{"compound": "Ba4Ge2Bi5", "space_group": "P2/m", "method": "r²SCAN+rVV10", "distance between nearest germanium atoms [Å]": 2.51, "Ge–Bi nearest-neighbor distance [Å]": 2.86, "distance between nearest bismuth atoms [Å]": 3.15, "Ba–Bi nearest-neighbor distance [Å]": 3.54, "Ba–Ge nearest-neighbor distance [Å]": 3.55}
{"compound": "Au2InSb", "space_group": "R-3m", "method": "r2SCAN meta-GGA", "Au–In nearest-neighbor distance [Å]": 2.84, "Au–Sb nearest-neighbor distance [Å]": 2.85}
{"compound": "Rh3Sn2Sb2", "space_group": "P21/c", "method": "r2SCAN meta-GGA", "Rh–Sb nearest-neighbor distance [Å]": 2.56, "Rh–Sn nearest-neighbor distance [Å]": 2.66}
{"compound": "K3NpTi2Se6", "space_group": "C2/m", "method": "r²SCAN+rVV10", "Ti–Se nearest-neighbor distance [Å]": 2.64, "Np–Se nearest-neighbor distance [Å]": 2.87, "K–Se nearest-neighbor distance [Å]": 3.13}
{"compound": "YFe2Co2B", "space_group": "Cmm2", "method": "r2SCAN meta-GGA", "Co–B nearest-neighbor distance [Å]": 2.05, "Fe–B nearest-neighbor distance [Å]": 2.10, "Fe–Co nearest-neighbor distance [Å]": 2.42, "Y–Co nearest-neighbor distance [Å]": 2.90, "Y–Fe nearest-neighbor distance [Å]": 2.93}
{"compound": "LiZnAlF6", "space_group": "P-31c", "method": "r2SCAN meta-GGA", "Al–F nearest-neighbor distance [Å]": 1.81, "Zn–F nearest-neighbor distance [Å]": 2.03, "Li–F nearest-neighbor distance [Å]": 2.12}
{"compound": "YMgRh2", "space_group": "P4/mmm", "method": "r2SCAN meta-GGA", "Mg–Rh nearest-neighbor distance [Å]": 2.76, "Y–Rh nearest-neighbor distance [Å]": 2.89}
{"compound": "ZrPt2Cu", "space_group": "P4/mmm", "method": "r2SCAN meta-GGA", "distance between nearest platinum atoms [Å]": 2.65, "Pt–Cu nearest-neighbor distance [Å]": 2.74, "Zr–Cu nearest-neighbor distance [Å]": 2.79}
{"compound": "Fe2Ga9", "space_group": "P21/c", "method": "r2SCAN meta-GGA", "Fe–Ga nearest-neighbor distance [Å]": 2.37}
{"compound": "Ca2ZnBiSb", "space_group": "Cmc21", "method": "r²SCAN+rVV10", "Zn–Sb nearest-neighbor distance [Å]": 2.76, "Zn–Bi nearest-neighbor distance [Å]": 2.77, "Ca–Sb nearest-neighbor distance [Å]": 3.14, "Ca–Bi nearest-neighbor distance [Å]": 3.16}
{"compound": "Ti3CS", "space_group": "Cmcm", "method": "r2SCAN meta-GGA", "Ti–C nearest-neighbor distance [Å]": 2.08, "Ti–S nearest-neighbor distance [Å]": 2.42}
{"compound": "Rb2KNbOF5", "space_group": "I4mm", "method": "r2SCAN meta-GGA", "Nb–O nearest-neighbor distance [Å]": 1.78, "Nb–F nearest-neighbor distance [Å]": 2.07, "K–F nearest-neighbor distance [Å]": 2.51, "Rb–F nearest-neighbor distance [Å]": 3.03}
{"compound": "Nb4SnC2Se", "space_group": "P-6m2", "method": "r2SCAN meta-GGA", "Nb–C nearest-neighbor distance [Å]": 2.21, "Nb–Se nearest-neighbor distance [Å]": 2.72, "Nb–Sn nearest-neighbor distance [Å]": 3.00}
{"compound": "PbSnTeO6", "space_group": "P-31c", "method": "r2SCAN meta-GGA", "Te–O nearest-neighbor distance [Å]": 1.94, "Sn–O nearest-neighbor distance [Å]": 2.07, "Pb–O nearest-neighbor distance [Å]": 2.57}
{"compound": "CaRhTeO6", "space_group": "P-31c", "method": "r2SCAN meta-GGA", "Te–O nearest-neighbor distance [Å]": 1.94, "Rh–O nearest-neighbor distance [Å]": 1.99, "Ca–O nearest-neighbor distance [Å]": 2.38}
{"compound": "C13H16O4S", "space_group": "P21", "method": "r²SCAN+rVV10", "C–H nearest-neighbor distance [Å]": 1.08, "distance between nearest carbon atoms [Å]": 1.34, "C–O nearest-neighbor distance [Å]": 1.40, "O–S nearest-neighbor distance [Å]": 1.45}
{"compound": "In4GaBi", "space_group": "Immm", "method": "r2SCAN meta-GGA", "distance between nearest gallium atoms [Å]": 2.53, "In–Ga nearest-neighbor distance [Å]": 2.88, "In–Bi nearest-neighbor distance [Å]": 3.21}
{"compound": "YSc3Au2", "space_group": "Pmc21", "method": "r2SCAN meta-GGA", "Sc–Au nearest-neighbor distance [Å]": 2.70, "Y–Au nearest-neighbor distance [Å]": 2.88}
{"compound": "C22H30MnN12O8", "space_group": "P-1", "method": "r²SCAN+rVV10", "O–H nearest-neighbor distance [Å]": 0.98, "C–H nearest-neighbor distance [Å]": 1.08, "C–O nearest-neighbor distance [Å]": 1.22, "distance between nearest nitrogen atoms [Å]": 1.31, "C–N nearest-neighbor distance [Å]": 1.33, "Mn–O nearest-neighbor distance [Å]": 2.16}
{"compound": "C4H11NO2S", "space_group": "Pmn21", "method": "r²SCAN+rVV10", "H–N nearest-neighbor distance [Å]": 1.02, "C–H nearest-neighbor distance [Å]": 1.09, "O–S nearest-neighbor distance [Å]": 1.45, "distance between nearest carbon atoms [Å]": 1.52}
{"compound": "Sr2Au4ZnSn3", "space_group": "P-4m2", "method": "r2SCAN meta-GGA", "Au–Sn nearest-neighbor distance [Å]": 2.69, "Au–Zn nearest-neighbor distance [Å]": 2.70, "Sr–Sn nearest-neighbor distance [Å]": 3.53}
{"compound": "CsK2In3F12", "space_group": "R-3m", "method": "r2SCAN meta-GGA", "In–F nearest-neighbor distance [Å]": 2.01, "K–F nearest-neighbor distance [Å]": 2.55, "Cs–F nearest-neighbor distance [Å]": 3.00}
{"compound": "Pt5Ag3", "space_group": "Amm2", "method": "r2SCAN meta-GGA", "Pt–Ag nearest-neighbor distance [Å]": 2.73, "distance between nearest platinum atoms [Å]": 2.74, "distance between nearest silver atoms [Å]": 2.78}
{"compound": "Ca4Ir8As7", "space_group": "P21/m", "method": "r2SCAN meta-GGA", "Ir–As nearest-neighbor distance [Å]": 2.36, "Ca–As nearest-neighbor distance [Å]": 2.88}